According to r²SCAN+rVV10, an F atom (bonded to Zn of the surface; accepting an H bond from O) of reacted NF3 (split into NO (with O from the slab, on O) and 3 × F (on Zn)) on hydroxylated wurtzite ZnO(0001), with 5.6 bridging OH per nm² (coverage 0.92 per nm²) (remark: the slab has an unscreened polarization field; other products may be lower) has an interatomic distance of the F-Zn bond (adsorbate to substrate) of 2.04 Å, a H···A hydrogen-bond length (accepted from O) of 1.71 Å and a vertical position with respect to the top non-H surface atom prior to adsorption of 0.2 Å. According to r²SCAN on HSE06 geometries, a technetium substitutional on aluminum in corundum (alumina) (charge 0, spin 1, about C1 symmetry, nucleus: O with 3 Al at 1.84 to 2.01 Å and 1 Tc at 2.05 Å, 2.05 Å from the atom with the most spin) (remark: in a test radical the isotropic part was over 25% off the all-electron value) has an isotropic ¹⁷O HFCC of -3.31 MHz and an anisotropic part b of the ¹⁷O hyperfine interaction (A∥ = a_iso + 2b) of -2.95 MHz. According to r²SCAN+rVV10, the band of the torsion of CH3 bonded to N (mixed with the skeletal bend at Hf bonded to three N and two O; rock of CH3 bonded to N; 2 modes per cell) at the reacting site after the step B-O-H* + Hf(NMe2)4 → B-O-Hf(NMe2)3* + HNMe2 (earlier: BCl3 binds at O-H and loses Cl as HCl, then H2O replaces the grafted group's Cl with OH, releasing HCl (twice)) on α-cristobalite SiO2(101) surface with 4.9 single silanol groups per nm² (computational cell 1.6 nm² in area) (remark: not checked against measurements; the product may have lower forms; less sure, as it couples to atoms that were held) has an infrared band strength per cell for out-of-plane polarisation of 8.4 km/mol. At the ωB97M-V//r²SCAN+rVV10 level, the reaction Zn* + 2 F* + 2 iPrOH(g) → Zn vacancy + Zn(OiPr)2(g) + 2 HF(g) at a top Zn atom (originally bonded to 5 F) on (110) ZnF2 surface (periodic surface cell, 1.65 nm² in area) (remark: r2SCAN+rVV10 missed its lab check on which materials etch) shows an overall reaction energy per removed atom of 4.53 eV. At the r²SCAN+rVV10 level, layered hexagonal (held flat) Al0.67Sc0.33N with As on 8.33% of the anion sites (stress-free, one quasi-random Al32Sc16N44As4 cell) shows a unit-cell volume per cation site of 23.38 Å^3 and an axial ratio c/a of 1.252. At the rev-vdW-DF2 level, SiH3Cl adsorbate on delta-Ni2Si(100) indexed with b < a < c, Ni termination, precovered with CO at 5.7 nm⁻² (slab area 1.05 × 10⁻¹⁴ cm² per cell) (remark: the layer rearranges into a higher form than its reference, and a lower one may exist; it may split as it lands) shows a net adsorbate charge (Bader partitioning of the electron density) of 0.00 e, a ΔΦ_ads of 0.00 eV and a largest harmonic frequency of the adsorbed species of 2190 1/cm. According to transition-state theory on r²SCAN+rVV10, the reaction H2O → OH* + H* (dissociative adsorption) on bare Cu(100) surface (slab model with a 1.01 nm² lateral cell) (remark: this method missed its lab check on barriers) has a log rate (base 10, s⁻¹ per free site) with the gas at 1 Torr as the initial state, at 100 °C of -0.3, a log rate (base 10, s⁻¹ per free site) with the gas at 1 Torr as the initial state, at 200 °C of 0.3, a log rate (base 10, s⁻¹ per free site) with the gas at 1 Torr as the initial state, at 300 °C of 0.7, a log rate (base 10, s⁻¹ per free site) with the gas at 1 Torr as the initial state, at 400 °C of 1.0, a log k (base 10, s⁻¹) referenced to the adsorbed state, T = 100 °C of 2.8 and a log k (base 10, s⁻¹) referenced to the adsorbed state, T = 200 °C of 4.6. At the HSE06 ΔSCF level, an O atom (bonded to 2 Ge at 1.74 to 1.76 Å with an angle of 128°; 4.2 Å from the defect's centre; at the interface) at a Ge dangling bond (backed by three Ge) (charge 0; spin moment 1 μB; 1.4 Å into the Ge from the interface) in a stack of GeO2 layer on the (001) surface of germanium (remark: atoms' shifts narrowly missed their lab check; one small model of the interface; the mean of any spin-split line) shows a core-level shift (CLS) of O 1s from its mean binding energy inside the pristine (defect-free) amorphous GeO2 of -0.73 eV. According to rev-vdW-DF2, ZrHCpCl2 adsorbed on Al-terminated D023-ZrAl3(110) has a Zr–H bond length in the adsorbate of 1.95 Å. At the RPBE ΔSCF on r²SCAN+rVV10 geometries level, an N atom (bonded to 2 C and Si; one of 2 alike) of intact adsorbed SiH2(NMe2)2 on Ir(111)-(2×2)-O (θ = 1/4, fcc sites) (surface concentration Γ = 0.98 nm⁻²) (remark: its lab check passed, but had no case like this; at best metastable, as a reacted form is lower) shows a N 1s BE (vs. E_F, one-point calibration to experiment) of 398.56 eV. At the r²SCAN on HSE06 geometries level, the nitrogen–iron complex (N_{i}–Fe_{Ga}) in wurtzite gallium nitride (charge 0, spin 2, about Cs symmetry, nucleus: N with 1 N at 1.31 Å, 1 Fe at 1.77 Å and 1 Ga at 1.86 Å, part of the defect, 1.77 Å from the atom with the most spin) shows a ¹⁴N nuclear quadrupole coupling constant of -3.44 MHz and a net spin within the atom's Voronoi cell of 0.235 electrons. At the RPBE on rescaled rev-vdW-DF2 geometries level, one Ta-for-Si substitution 5.3 Å deep in ZrSi2(021) with Si termination (axes c < a < b, Ta relaxes off the site) (remark: the same calculation in rev-vdW-DF2 missed its lab check on pure metals) shows a substitutional energy of Ta at the Si site (μ_Ta and μ_Si from the pure solids) of 2.66 eV. At the ωB97M-V/SMD//B3LYP-D4 level, the aqueous-phase Si–N bond cleavage of Si(OSiH3)(NH2)2–NHSiH3 (silicon oxynitride cluster) by OH⁻ in the presence of N(CH3)4⁺ (associative mechanism, 3 additional explicit waters, preformed etchant complex at 1 mol/L) (remark: this method missed its lab check; the change with temperature is unreliable; probably overstates the barrier, as another protonated group would leave first; ωB97M-V's Si-N barriers are far below those from measured etch rates) shows a Gibbs free energy barrier at 80 °C (largest rise from the reactants or any preceding minimum, including off-path minima) of 61.9 kJ mol⁻¹ and a decadic logarithm of the Eyring–Polanyi rate per bond in s⁻¹ at 80 °C with the pre-formed etchant complex at 1 mol dm⁻³ of 3.7. According to LDA, rutile TiO2 with 2 Sc for Ti and 1 W for Ti in 16 formula units (lowest arrangement found, stress-free, space group Cm, the ideal rutile cell's axes a ≤ b) (remark: not checked against measurements; the rutile cell can't hold a distortion that may lower it) has a cell length a of 4.583 Å, a lattice constant b of 4.583 Å, a c lattice parameter of 2.951 Å, a cell volume per formula unit of 31.00 Å^3 and a maximum lattice angle deviation from 90° of 0.3 deg. At the r2SCAN level, the hydrogen–tantalum complex (H_{i}–Ta_{Hf}) in ordered Hf0.5Zr0.5O2 in Pc, #7 (total spin moment of 0 μB in the +2 charge state and 1 μB in the +1 charge state) (remark: one charge is never the lowest (negative U); the pair isn't bound at some charges; from an extrapolated curve; such barriers missed their lab check, and real ones can be far lower) shows an electron capture barrier E_b (classical, CCD, initial charge state q = +2) of 0.00 eV and a Marcus electron-capture barrier, q = +2 of 0.00 eV. At the r²SCAN on r²SCAN+rVV10 geometries level, a surface Y atom (bonded to 5 O, and to O of the adsorbate; 1.5 Å below the adsorbate-free surface's top heavy atom) beside reacted EtOH (split into C2H5O (on Y) and H (on O)) on hydroxylated bixbyite Y2O3(111), with 3.1 bridging OH per nm² (coverage 0.52 per nm²) (remark: other products may be lower) shows a ground-state QTAIM charge of Y of 2.22 e and a Q_Bader of Y (final state, incl. core-hole charge) of 2.53 e.